ScHO2 (P63/mmc) | MACE-MPA-0+D3(BJ) (machine-learned potential) | energy relative to the R-3m structure -0.55 meV/atom
HfZrO<sub>4</sub> (hafnium zirconate) (I4<sub>1</sub>/a) | GGA-PBE (remark: doubtful: it includes the strain energy of another functional's geometry) | energy relative to the R-3m structure -33.59 meV/atom
1T-iron dichloride (P-3m1), initial structure: 1T (octahedral) | GGA-PBEsol (remark: doubtful: it includes the strain energy of another functional's geometry) | energy relative to the R-3m structure 0.42 meV/atom
CuAu-ordered InGaSb2 (P-4m2) | revPBE+D3(BJ) (remark: doubtful: it includes the strain energy of another functional's geometry) | energy relative to the R-3m structure -34.01 meV/atom
HfO<sub>4</sub>Sn (Cmmm) | MACE-MPA-0 (machine-learned potential) | energy relative to the R-3m structure -125.2 meV/atom
O<sub>4</sub>TiZr (Cmmm) | DFT-LDA (remark: doubtful: it includes the strain energy of another functional's geometry) | energy relative to the R-3m structure -63.54 meV/atom
SOD-magnesium monoxide | SevenNet-l3i5 (machine-learned potential) | energy relative to the R-3m structure 76.42 meV/atom
O2-LiCoO2 (P63mc) | WC (remark: doubtful: it includes the strain energy of another functional's geometry) | energy relative to the R-3m structure 18.45 meV/atom
6H-germanium carbide (P6<sub>3</sub>mc), P63mc starting geometry (form 2) | GGA-PBE (remark: doubtful: it includes the strain energy of another functional's geometry) | energy relative to the R-3m structure -100.4 meV/atom
GeSn (P6<sub>3</sub>/mmc) | DFT-LDA (remark: doubtful: it includes the strain energy of another functional's geometry) | energy relative to the R-3m structure 41.43 meV/atom
Pb<sub>2</sub>SSe (R-3m), initial space group Cm | GGA-PBEsol (remark: doubtful: it includes the strain energy of another functional's geometry) | energy relative to the R-3m structure -0.01 meV/atom
TiS (titanium monosulphide) (P-6m2) | r²SCAN (remark: doubtful: it includes the strain energy of another functional's geometry) | energy relative to the R-3m structure -142.3 meV/atom
Ag (metallic silver) (Im-3m) | LDA (VWN) (remark: doubtful: it includes the strain energy of another functional's geometry) | energy relative to the R-3m structure 31.78 meV/atom
Sb (elemental antimony) (R-3m) | PET-OMAD-S (machine-learned potential) (remark: doubtful: it includes the strain energy of another functional's geometry) | energy relative to the R-3m structure 0.05 meV/atom
tolbachite (copper dichloride) | DFT-LDA (remark: doubtful: it includes the strain energy of another functional's geometry) | energy relative to the R-3m structure -38.11 meV/atom
NaBiS2 (P4/mmm) | GGA-PBE | energy relative to the R-3m structure 94.64 meV/atom
FeNi (Pm-3m) | WC (remark: doubtful: it includes the strain energy of another functional's geometry) | energy relative to the R-3m structure 63.41 meV/atom
CdCl<sub>2</sub> (cadmium dichloride) (P-3m1) | DFT-LDA | energy relative to the R-3m structure -9.92 meV/atom
SiSn (Pm-3m) | DFT-LDA (remark: doubtful: it includes the strain energy of another functional's geometry) | energy relative to the R-3m structure 202.1 meV/atom
GeSb<sub>2</sub>Te<sub>4</sub> (GST-124) (R3m) | rev-vdW-DF2 | energy relative to the R-3m structure -105.6 meV/atom
SiC (carborundum) (P6<sub>3</sub>/mmc) | DFT-LDA (remark: doubtful: it includes the strain energy of another functional's geometry) | energy relative to the R-3m structure 81.14 meV/atom
HfO<sub>4</sub>Ta (Cmmm) | DFT-LDA (remark: doubtful: it includes the strain energy of another functional's geometry) | energy relative to the R-3m structure -54.05 meV/atom
GaInN<sub>2</sub> (I-42d) | GFN1-xTB (tight binding) | energy relative to the R-3m structure -263.8 meV/atom
zinc-blende SiGe (F-43m) | PW91 (remark: doubtful: it includes the strain energy of another functional's geometry) | energy relative to the R-3m structure 4.43 meV/atom